DFT results

- Hf4PdAg in P4/mmm: the bands' velocities (r2SCAN, with PBEsol's spin-orbit correction) plasma frequency (r2SCAN, with any SOC correction) 3.57 eV
- tetradymite-type Hf2PTe2: the bands' velocities (r2SCAN, with PBEsol's spin-orbit correction) plasma frequency (r2SCAN, with any SOC correction) 3.62 eV
- Hf2GaC in P63/mmc: the bands' velocities (r2SCAN, with PBEsol's spin-orbit correction) plasma frequency (r2SCAN, with any SOC correction) 4.18 eV
- BiTeSe4 in P2/m: the bands' velocities (r2SCAN, with PBEsol's spin-orbit correction) plasma frequency (r2SCAN, with any SOC correction) 2.53 eV
- Sc3Sb2Se in Immm: the bands' velocities (r2SCAN, with PBEsol's spin-orbit correction) plasma frequency (r2SCAN, with any SOC correction) 3.70 eV
- ZrTa3C4 in R-3m, spin-orbit: if heavy: the bands' velocities (r2SCAN, with PBEsol's spin-orbit correction) plasma frequency (r2SCAN, with any SOC correction) 6.21 eV
- ZrTaN in P4/nmm: the bands' velocities (r2SCAN, with PBEsol's spin-orbit correction) plasma frequency (r2SCAN, with any SOC correction) 5.08 eV
- Ta2N in P-31m: the bands' velocities (r2SCAN, with PBEsol's spin-orbit correction) plasma frequency (r2SCAN, with any SOC correction) 3.88 eV
- Ge5Te6 in R-3m: the bands' velocities (r2SCAN, with PBEsol's spin-orbit correction) plasma frequency (r2SCAN, with any SOC correction) 2.81 eV
- Sc3PtCu2 in P-3m1, spin-orbit: if heavy: the bands' velocities (r2SCAN, with PBEsol's spin-orbit correction) plasma frequency (r2SCAN, with any SOC correction) 3.98 eV
- SbAs in R3m: the bands' velocities (r2SCAN, with PBEsol's spin-orbit correction) plasma frequency (r2SCAN, with any SOC correction) 1.97 eV
- V4W3Al in Im-3m, spin-orbit: if heavy: the bands' velocities (r2SCAN, with PBEsol's spin-orbit correction) plasma frequency (r2SCAN, with any SOC correction) 4.34 eV
- W2CuAl5 in P4/mmm: the bands' velocities (r2SCAN, with PBEsol's spin-orbit correction) plasma frequency (r2SCAN, with any SOC correction) 1.94 eV
- Cu2GeTe2Se in Imm2: the bands' velocities (r2SCAN, with PBEsol's spin-orbit correction) plasma frequency (r2SCAN, with any SOC correction) 1.53 eV
- PaZr in Pmmn: the bands' velocities (r2SCAN, with PBEsol's spin-orbit correction) plasma frequency (r2SCAN, with any SOC correction) 2.91 eV
- IrB3 in P63/mmc: the bands' velocities (r2SCAN, with PBEsol's spin-orbit correction) plasma frequency (r2SCAN, with any SOC correction) 6.63 eV